Simulation summary

Formula & Symmetry & System & Method & Remark & Result \\
\hline
zinc-blende boron phosphide & F$\bar{4}$3m & cobalt substituting for boron (CoB), net charge +1, 1 unpaired e⁻, 1E20 defects/cc, free-carrier scattering omitted & r2SCAN + T-matrix and Boltzmann transport & this method missed its lab check on dopants that give free carriers; leaves out scattering by the defect's spin or reorientation; rough, as its spin state depends on the k-points & lattice thermal conductivity at 300 K (free paths limited by boundaries to 20 nm) 24.2 W/(m K); lattice thermal conductivity at 300 K (free paths limited by boundaries to 100 nm) 47.2 W/(m K); lattice thermal conductivity at 300 K (free paths limited by boundaries to 1000 nm) 66.5 W/(m K) \\
ZnInGaO4 & R3m & As on Ga's site, ordered model, charge +2, no free-carrier scattering, 1e20 defects/cm³, averaged over directions & PBEsol (partly with r2SCAN force constants) + T-matrix and Boltzmann transport & the same calculation in r2SCAN missed its lab check on dopants that give free carriers; the defect's scattering is probably a little low; the real, disordered material conducts heat much less well & lattice thermal conductivity at 300 K (free paths limited by boundaries to 20 nm) 4.91 W/(m K); lattice thermal conductivity at 300 K (free paths limited by boundaries to 100 nm) 8.65 W/(m K); lattice thermal conductivity at 300 K (free paths limited by boundaries to 1000 nm) 14.8 W/(m K) \\
4H-silicon carbide & - & interstitial phosphorus atom (P$_\text{i}$), 4H polytype, +1 charge state, defect concentration 1×10²⁰ cm⁻³, free-carrier scattering neglected, directionally averaged & r2SCAN + T-matrix and Boltzmann transport & this method missed its lab check on dopants that give free carriers; the defect's scattering is probably a little low & lattice thermal conductivity at 300 K (with only the defect's force-constant change, as if it had no mass) 169 W/(m K) \\
zinc-blende indium phosphide & F$\bar{4}$3m & vacancy on P's site, defect charge +1, carrier-phonon scattering not included & HSE06 (partly with r2SCAN force constants) + T-matrix and Boltzmann transport & the same calculation in r2SCAN missed its lab check on dopants that give free carriers; the defect's scattering is probably a little low; a lower structure may have been missed; this charge state may not be the stable one & lattice thermal conductivity at 300 K (1e17 defects/cm³) 69.8 W/(m K); lattice thermal conductivity at 300 K (1e18 defects/cm³) 59.3 W/(m K); lattice thermal conductivity at 300 K (1e19 defects/cm³) 35.7 W/(m K); lattice thermal conductivity at 300 K (1e20 defects/cm³) 15.3 W/(m K) \\
wurtzite GaN & P63mc & Ir on Ga's site, charge +2, no free-carrier scattering, 1e20 defects/cm³, averaged over directions & PBEsol (partly with r2SCAN force constants) + T-matrix and Boltzmann transport & the same calculation in r2SCAN missed its lab check on dopants that give free carriers; the defect's scattering is probably a little low; from a small supercell, whose images affect the defect strongly & lattice thermal conductivity at 300 K (with only the defect's force-constant change) 133 W/(m K) \\
sapphire (alumina) & - & cadmium substituting for aluminum (CdAl), -1 charge state, excluding phonon scattering by free carriers, isotropic average & PBEsol (partly with r2SCAN force constants) + T-matrix and Boltzmann transport & the same calculation in r2SCAN missed its lab check on dopants that give free carriers; the defect's scattering is probably a little low; may not be converged in the phonon mesh & lattice thermal conductivity at 300 K (1e17 defects/cm³) 36.4 W/(m K); lattice thermal conductivity at 300 K (1e18 defects/cm³) 36.2 W/(m K); lattice thermal conductivity at 300 K (1e19 defects/cm³) 34.2 W/(m K); lattice thermal conductivity at 300 K (1e20 defects/cm³) 26.1 W/(m K); lattice thermal conductivity at 300 K (1e21 defects/cm³) 12.5 W/(m K) \\
cubic magnesium oxide (MgO) & Fm$\bar{3}$m & germanium substituting for magnesium (GeMg), N$_{defect}$ = 1E+20 cm-3, zero defect charge & HSE06 (partly with r2SCAN force constants) + T-matrix and Boltzmann transport & the same calculation in r2SCAN missed its lab check & lattice thermal conductivity at 300 K (free paths limited by boundaries to 20 nm) 16.6 W/(m K); lattice thermal conductivity at 300 K (free paths limited by boundaries to 100 nm) 25.4 W/(m K); lattice thermal conductivity at 300 K (free paths limited by boundaries to 1000 nm) 33.7 W/(m K) \\
monoclinic hafnium oxide & - & molybdenum substituting for hafnium (MoHf), defects of charge +2 at 1×10²⁰ cm⁻³, no scattering by free electrons or holes, mean over crystal directions & HSE06 (partly with r2SCAN force constants) + T-matrix and Boltzmann transport & the same calculation in r2SCAN missed its lab check on dopants that give free carriers; the defect's scattering is probably a little low; the host's anharmonic force constants fit less well than usual & lattice thermal conductivity at 300 K (with only the defect's force-constant change) 11.5 W/(m K) \\